Within r2SCAN, P substituting for C in T2-MgAl2C2 (P-3m1) (25% P) is found to have a computed widest gap near the Fermi level of 0.478 eV and a computed gap between filled and empty levels of 0.000 eV.
Within HSE06@PBE, a neutral S self-interstitial (Sᵢ) in ZnS (Cm) (supercell of 30 atoms) is found to have a computed widest gap near the Fermi level of 2.445 eV and a computed gap between filled and empty levels of 2.445 eV. Measurements on undoped ZnS (phase not stated) find a band gap of 3.7 eV (0 K).
Substitutional Ga on the C site (GaC) in CO₂ (P3₁21) (on 1 of 9 sublattice sites) was studied in PW91, where its computed widest gap near the Fermi level equals 5.890 eV and its computed gap between filled and empty levels equals 0.000 eV.
Within LDA, a neutral Cd vacancy defect (VCd) in Mg₃CdS₄ (R3m) (-1.5% biaxial strain in the (111) plane, 32-atom supercell) is found to have a computed widest gap near the Fermi level of 2.452 eV and a computed gap between filled and empty levels of 0.000 eV.